{"formula": "rupture of the Si–O bond of Si(OSiH₃)(OH)₂-OSiH₃ (a molecular model of SiO₂) on water attack assisted by 1,2-diaminoethane in aqueous medium", "case": "with 3 extra explicit water molecules and 1 M etchant, via an associative route", "xc": "r2SCAN-D4/SMD//B3LYP-D4", "remark": "this method missed its lab check", "reactant-complex free energy at 25 °C, referenced to the free reactants [kJ mol⁻¹]": -12.7, "ΔG‡(TS1) relative to separated reactants (Si–O formation + 2 H transfers, 25 °C) [kJ mol⁻¹]": 33.9, "ΔG(INT) vs. separated reactants (adduct, 25 °C) [kJ mol⁻¹]": 16.7, "ΔG_TS2 relative to the free reactants (Si-O breaking, T = 25 °C) [kJ mol⁻¹]": 43.3, "G(product complex) − G(separated reactants) at 25 °C [kJ mol⁻¹]": -9.9}
{"formula": "aqueous oxidation of the Ge-Ge bond of GeH2(GeH3)-GeH3 (a cluster model of germanium) by H2O2 with HF", "case": "1 mol dm⁻³ preassociated etchant, 3 further water molecules treated explicitly, oxidation in one elementary step", "xc": "LC-ωPBE-D3(BJ)/SMD//B3LYP-D4", "remark": "this method missed its lab check", "reactant-complex free energy at 25 °C, referenced to the free reactants [kJ mol⁻¹]": 16.7, "Gibbs energy of the transition state relative to the separated reactants (2 Ge-O bonds form, Ge-Ge breaks, O-O breaks and H transfer, 25 °C) [kJ/mol]": 196.3, "G(product complex) − G(separated reactants) at 25 °C [kJ mol⁻¹]": -336.1}
{"formula": "aqueous-phase HF₂⁻ attack cleaving the Si–O linkage of a SiF₃-OAs(OH)₂ cluster representing arsenic-doped oxide", "case": "with 3 extra explicit water molecules and 1 M etchant, via an associative route", "xc": "ωB97M-V/SMD//B3LYP-D4", "remark": "this method missed its lab check", "reactant-complex free energy at 25 °C, referenced to the free reactants [kJ mol⁻¹]": 17.4, "ΔG‡(TS1) vs. separated reactants (Si–O formation + H transfer, 25 °C) [kJ mol⁻¹]": 18.8, "free energy of intermediate 1 (adduct) at 25 °C with respect to the separated reactants [kJ mol⁻¹]": 8.1, "free energy of the second transition state (Si–F bond formation and hydrogen transfer) with respect to the isolated reactants at 25 °C [kJ mol⁻¹]": 29.9, "Gibbs free energy change from the separated reactants to the second intermediate, an adduct, at 25 °C [kJ mol⁻¹]": -20.2, "free energy at 25 °C of the third activated complex (cleavage of the Si-O bond) with the separated reactants taken as zero [kJ mol⁻¹]": 0.5}
{"formula": "aqueous-phase silicon–nitrogen bond hydrolysis assisted by HF in silicon nitride modeled as the Si(OH)₃-N(SiH₃)₂ cluster", "case": "with 3 extra explicit water molecules and 1 M etchant, via an associative route", "xc": "ωB97M-V/SMD//B3LYP-D4", "remark": "this method missed its lab check", "reactant-complex free energy at 25 °C, referenced to the free reactants [kJ mol⁻¹]": 22.4, "Gibbs free energy change at 25 °C from the separated reactants to transition state 1 (Si-O bond-forming step) [kJ mol⁻¹]": 80.5, "ΔG(INT) vs. separated reactants (adduct, 25 °C) [kJ mol⁻¹]": 58.0, "G(product complex) − G(separated reactants) at 25 °C [kJ mol⁻¹]": 0.9}
{"formula": "nucleophilic cleavage by F⁻ of the Si–N bond in the Si(NHSiH₃)₂(NH₂)-NHSiH₃ cluster model of Si3N4 in aqueous media", "case": "with 3 extra explicit water molecules and 1 M etchant, via an associative route", "xc": "PBE0-D3(BJ)/SMD//B3LYP-D4", "remark": "this method missed its lab check", "reactant-complex free energy at 25 °C, referenced to the free reactants [kJ mol⁻¹]": 17.8, "Gibbs free energy change at 25 °C from the separated reactants to transition state 1 (Si-F bond-forming step) [kJ mol⁻¹]": 56.2, "free energy of intermediate 1 (adduct) at 25 °C with respect to the separated reactants [kJ mol⁻¹]": 44.9, "Gibbs free energy of the second transition state (H transfer) relative to the separated reactants at 25 °C [kJ mol⁻¹]": 69.6, "Gibbs free energy change from the separated reactants to the second intermediate, an adduct, at 25 °C [kJ mol⁻¹]": 70.7, "free energy at 25 °C of the third activated complex (cleavage of the Si-N bond) with the separated reactants taken as zero [kJ mol⁻¹]": 83.0}
{"formula": "reaction of HF with SiH₂(OH)–SnH₃ (model compound for SiGeSn) that cleaves the Si–Sn linkage in aqueous solution", "case": "with 3 extra explicit water molecules and 1 M etchant, via an associative route", "xc": "r2SCAN-D4/SMD//B3LYP-D4", "remark": "this method missed its lab check", "reactant-complex free energy at 25 °C, referenced to the free reactants [kJ mol⁻¹]": 18.1, "free energy of intermediate 1 (adduct) at 25 °C with respect to the separated reactants [kJ mol⁻¹]": 50.1, "Gibbs free energy change from the separated reactants to the second intermediate, an adduct, at 25 °C [kJ mol⁻¹]": 14.7, "TS3 free energy vs. free reactants (H transfer with Si-Sn bond rupture, 25 °C) [kJ mol⁻¹]": 30.9, "Gibbs free energy of intermediate 3 (bond cleaved, new group on the central atom) relative to the separated reactants at 25 °C [kJ mol⁻¹]": 1.9, "ΔG(TS4) vs. separated reactants (H transfer, 25 °C) [kJ mol⁻¹]": 12.6}
{"formula": "aqueous-phase Si–C scission by HF₂⁻ in the Si(OH)₃-CH₂SiH₃ cluster model of SiC or SiCO", "case": "no further explicit waters, etchant at 1 mol/L, associative path", "xc": "r2SCAN-D4/SMD//B3LYP-D4", "remark": "this method missed its lab check; with so few waters the separated reactants lie too high, so the etchant seems too reactive", "reactant-complex free energy at 25 °C, referenced to the free reactants [kJ mol⁻¹]": -10.5, "Gibbs free energy change at 25 °C from the separated reactants to transition state 1 (Si-F bond-forming step) [kJ mol⁻¹]": 36.9, "ΔG(INT) vs. separated reactants (adduct, 25 °C) [kJ mol⁻¹]": 18.3, "Gibbs free energy of TS2 (Si–C bond cleavage with H transfer) relative to the separated reactants at 25 °C [kJ mol⁻¹]": 106.8, "G(product complex) − G(separated reactants) at 25 °C [kJ mol⁻¹]": -108.6}
{"formula": "the aqueous cleavage of the Ga-P bond of Ga(OH)2(H2O)-PH2 (a cluster model of GaP) by OH⁻", "case": "no further explicit waters, etchant at 1 mol/L, hydrolysis", "xc": "ωB97M-V/C-PCM//B3LYP-D4", "remark": "this method missed its lab check; includes the metal's uptake of water; the metal may hold too few waters; with so few waters the separated reactants lie too high, so the etchant seems too reactive", "reactant-complex free energy at 25 °C, referenced to the free reactants [kJ mol⁻¹]": -132.6, "transition-state free energy relative to infinitely separated reactants at 25 °C (Ga–O bond forms as Ga–P bond breaks, with H transfer) [kJ mol⁻¹]": -34.3, "G(product complex) − G(separated reactants) at 25 °C [kJ mol⁻¹]": -137.8}
{"formula": "the aqueous cleavage of the Ge-Ge bond of GeH(GeH3)(SiH3)-GeH3 (a cluster model of SiGe) by F⁻", "case": "3 further explicit waters, etchant at 1 mol/L, direct path with no adduct", "xc": "PBE0-D3(BJ)/SMD//B3LYP-D4", "remark": "this method missed its lab check", "reactant-complex free energy at 25 °C, referenced to the free reactants [kJ mol⁻¹]": 33.0, "free energy at 25 °C of the bond-cleaved intermediate with a new group on the centre, relative to the isolated reactants [kJ mol⁻¹]": 144.5, "free energy of the second transition state (Ge–O bond formation and hydrogen transfer) with respect to the isolated reactants at 25 °C [kJ mol⁻¹]": 169.7, "G(product complex) − G(separated reactants) at 25 °C [kJ mol⁻¹]": 89.7}
{"formula": "Y(OH)₂(H₂O)-OSi(OH)₃ + OH⁻ reaction in water (Y–O bond breaking, Y silicate cluster model)", "case": "1 M etchant, +3 explicit H2O, hydrolytic cleavage", "xc": "LC-ωPBE-D3(BJ)/SMD//B3LYP-D4", "remark": "this method missed its lab check; includes the metal's uptake of water; the metal may hold too few waters; forms with a further bridge, which can be much lower, were left out", "reactant-complex free energy at 25 °C, referenced to the free reactants [kJ mol⁻¹]": -49.4, "ΔG‡ (Y–O cleavage, 25 °C, vs. separated reactants) [kJ mol⁻¹]": -16.4, "G(product complex) − G(separated reactants) at 25 °C [kJ mol⁻¹]": -19.2}
{"formula": "H₃O⁺-assisted hydrolysis of SiF₃–OSi(OH)₃ (a cluster mimicking SiO₂) at the Si–O bond in water", "case": "with 3 extra explicit water molecules and 1 M etchant, via an associative route", "xc": "LC-ωPBE-D3(BJ)/SMD//B3LYP-D4", "remark": "this method missed its lab check; probably too high, as the hydronium must stay beside the bond", "reactant-complex free energy at 25 °C, referenced to the free reactants [kJ mol⁻¹]": 36.6, "Gibbs free energy change at 25 °C from the separated reactants to transition state 1 (Si-O bond-forming step) [kJ mol⁻¹]": 58.5, "free energy of intermediate 1 (adduct) at 25 °C with respect to the separated reactants [kJ mol⁻¹]": 44.3, "Gibbs energy ΔG at 25 °C of transition state 2 (2 hydrogen transfers) referenced to infinitely separated reactants [kJ mol⁻¹]": 52.8, "Gibbs free energy change from the separated reactants to the second intermediate, an adduct, at 25 °C [kJ mol⁻¹]": 55.6, "G_rel of the 3rd TS (H transfer, T = 25 °C, zero at separated reactants) [kJ mol⁻¹]": 66.7}
{"formula": "Si-C bond breaking by aqueous F⁻ etchant on SiC or SiCO (both represented by the Si(OH)₃-CH₂SiH₃ cluster)", "case": "no further explicit waters, etchant at 1 mol/L, associative path", "xc": "ωB97M-V/SMD//B3LYP-D4", "remark": "this method missed its lab check; with so few waters the separated reactants lie too high, so the etchant seems too reactive", "reactant-complex free energy at 25 °C, referenced to the free reactants [kJ mol⁻¹]": -33.6, "Gibbs free energy change at 25 °C from the separated reactants to transition state 1 (Si-F bond-forming step) [kJ mol⁻¹]": -11.6, "ΔG(INT) vs. separated reactants (adduct, 25 °C) [kJ mol⁻¹]": -32.5, "Gibbs free energy of TS2 (Si–C bond cleavage with H transfer) relative to the separated reactants at 25 °C [kJ mol⁻¹]": 51.9, "G(product complex) − G(separated reactants) at 25 °C [kJ mol⁻¹]": -107.9}
{"formula": "the aqueous cleavage of the Si-O bond of SiF3-OSi(OH)3 (a cluster model of SiO2) by H2PO4⁻", "case": "3 further explicit waters, etchant at 1 mol/L, associative path", "xc": "LC-ωPBE-D3(BJ)/SMD//B3LYP-D4", "remark": "this method missed its lab check", "reactant-complex free energy at 25 °C, referenced to the free reactants [kJ mol⁻¹]": -6.7, "free energy of intermediate 1 (adduct) at 25 °C with respect to the separated reactants [kJ mol⁻¹]": -31.7, "Gibbs free energy of TS2 (Si–O bond formation) relative to the separated reactants at 25 °C [kJ mol⁻¹]": -6.5, "Gibbs free energy change from the separated reactants to the second intermediate, an adduct, at 25 °C [kJ mol⁻¹]": -20.4, "relative Gibbs energy of intermediate 3 (adduct, 25 °C, separated reactants = 0) [kJ mol⁻¹]": -14.1, "ΔG(TS4) vs. separated reactants (H transfer, 25 °C) [kJ mol⁻¹]": -3.0}
{"formula": "cleavage of the B–O bond of [B(OH)₃-OSiH₃]⁻ (a cluster model for borosilicate glass) by OH⁻ in water", "case": "dissociative reaction path, 1 M etchant, 3 added explicit waters", "xc": "DLPNO-CCSD(T)/CBS//B3LYP-D4 plus ωB97M-V/SMD solvation", "remark": "this method missed its lab check; continuum solvation is poor at so high a charge", "reactant-complex free energy at 25 °C, referenced to the free reactants [kJ mol⁻¹]": 37.4, "Gibbs energy of the first transition state relative to the separated reactants (B-O breaks, 25 °C) [kJ/mol]": 62.8, "G_rel of the intermediate (bond cleaved without replacement, T = 25 °C, isolated reactants as zero) [kJ mol⁻¹]": 30.9, "Gibbs free energy of TS2 (B–O bond formation) relative to the separated reactants at 25 °C [kJ mol⁻¹]": 62.5, "G(product complex) − G(separated reactants) at 25 °C [kJ mol⁻¹]": 7.2}
{"formula": "the aqueous cleavage of the In-As bond of In(OH)2(H2O)-AsH2 (a cluster model of InAs) by water", "case": "3 further explicit waters, in pure water, hydrolysis", "xc": "ωB97M-V/C-PCM//B3LYP-D4", "remark": "this method missed its lab check; includes the metal's uptake of water; the metal may hold too few waters", "reactant-complex free energy at 25 °C, referenced to the free reactants [kJ mol⁻¹]": -11.4, "Gibbs free energy change from the isolated reactants to the first transition state, which involves hydrogen transfer, at 25 °C [kJ mol⁻¹]": 102.6, "G(intermediate) − G(separated reactants) at 25 °C (bond intact, no new metal-bound group other than water) [kJ mol⁻¹]": 48.0, "ΔG_TS2 relative to the free reactants (In-As breaking, T = 25 °C) [kJ mol⁻¹]": 58.9, "G(product complex) − G(separated reactants) at 25 °C [kJ mol⁻¹]": 53.7}
{"formula": "reaction of H₃PO₄(aq) with the low-k SiOCH model cluster Si(OH)₃-CH₃ that cleaves the Si–C bond", "case": "dissociative reaction path, 1 M etchant, 3 added explicit waters", "xc": "LC-ωPBE-D3(BJ)/SMD//B3LYP-D4", "remark": "this method missed its lab check", "reactant-complex free energy at 25 °C, referenced to the free reactants [kJ mol⁻¹]": 19.6, "Gibbs energy of the first transition state relative to the separated reactants (Si-C breaks and 2 H transfers, 25 °C) [kJ/mol]": 171.1, "G_rel of the intermediate (bond cleaved without replacement, T = 25 °C, isolated reactants as zero) [kJ mol⁻¹]": 147.8, "ΔG(isolated reactants → TS2) at 25 °C (Si-O formation and 4 H transfers in TS2) [kJ mol⁻¹]": 160.7, "G(product complex) − G(separated reactants) at 25 °C [kJ mol⁻¹]": -68.7}